Computed values

B2 RuSi, (110) face, terminated by RuSi over RuSi / r2SCAN / direction-averaged surface stress (tensile positive) 5.2 N/m
Ba6Ge5N2 in Pmmn, (011) face, terminated by a half-occupied layer of Ba over Ge / r2SCAN / direction-averaged surface stress (tensile positive) 0.3 N/m
Zr5AlSn2 in I4/mcm, (100) face, terminated by Zr over Sn / r2SCAN / direction-averaged surface stress (tensile positive) 1.2 N/m
AgCu2SbS4 in I-42m, (102) face, terminated by AgCu2SbS4 over AgCu2SbS4 / r2SCAN / direction-averaged surface stress (tensile positive) 0.5 N/m
θ-Ni2Si, (10-10) face, terminated by NiSi over 2 Ni / r2SCAN / direction-averaged surface stress (tensile positive) 5.4 N/m
Ba8IrPtAu2 in P2/m, (10-1) face, terminated by 2 Ba over 2 Ba and IrPtAu2 / r2SCAN / direction-averaged surface stress (tensile positive) 0.2 N/m
Ca4MgRh in C2/c, (110) face, terminated by Mg over Ca / r2SCAN / direction-averaged surface stress (tensile positive) 0.3 N/m
TiPtSi in Pnma, (001) surface, ending in Ti over Si / r2SCAN / direction-averaged surface stress (tensile positive) 3.3 N/m
Mg2PtSi in P63/mmc, (10-11) face, terminated by Mg over MgSi / r2SCAN / direction-averaged surface stress (tensile positive) 2.0 N/m
BaCa2P2 in P-3m1, (10-11) face, terminated by Ca over P / r²SCAN+rVV10 / direction-averaged surface stress (tensile positive) 0.9 N/m